An osmium-for-hafnium substitution (OsHf) in baddeleyite-type hafnia (spin-1 center in the +2 charge state, symmetry close to C1) was studied in r²SCAN on HSE06 geometries, where its integrated spin density summed over all Hf sites equals 0.03 electrons, its integrated spin density summed over all O sites equals 0.71 electrons and its integrated spin density summed over all Os sites equals 1.27 electrons.
A tantalum-for-hafnium substitution complexed with a strontium-for-hafnium substitution (TaHf–SrHf) in HZO (HfZrO4) (space group Pc, monoclinic) (polar orthorhombic phase, alternating Hf/Zr (001) layers, charge state -2, S = 1/2, approximately C1 symmetry) was studied in DD-PBE0 on HSE06 geometries, where its integrated spin density summed over all Hf sites equals 0.01 electrons, its integrated spin density summed over all O sites equals 0.23 electrons, its integrated spin density summed over all Sr sites equals 0.00 electrons, its integrated spin density summed over all Ta sites equals 0.67 electrons and its integrated spin density summed over all Zr sites equals 0.08 electrons.